compound  space group  system  method  remark  result
CuGa2  P4/mmm  -  r2SCAN meta-GGA  doubtful  average Fermi velocity 11.35 10⁵ m/s
SnPt3SSe7  P3m1  +2.4% biaxial strain in the (0001) plane  GFN1-xTB (tight binding)  -  DOS near EF (about ±0.4 eV) 0.413 states/eV per atom; E_strain 3.729 meV per atom; mean in-plane stress σ∥ (positive = tensile) 1.514 GPa
Ca2AsVO6  I4/m  -  DFT-LDA  -  net spin moment 0.2 μB/atom
WTeO6  P4mm  -  PET-OMat-S (machine-learned potential)  doubtful  K0 199 GPa
Ni7Si4  P-6m2  -  PET-OMat-S (machine-learned potential)  -  wavenumber of the lowest-lying optical phonon at the Brillouin zone centre (negative if imaginary) 62.40 cm^-1
MoHfN2  P3m1  -  WC  -  DOS near EF (about ±0.2 eV) 0.485 states/eV per atom
In2O  Pn-3m  -  DFT (PBEsol)  -  DOS near EF (about ±0.2 eV) 0.526 states/eV per atom; C11 74.05 GPa; C12 48.49 GPa; C44 -11.79 GPa
CrCl3  -  two-dimensional structure, lattice fixed to that of CrBr3  DFT (PBE)  -  VBM depth below vacuum 6.7 eV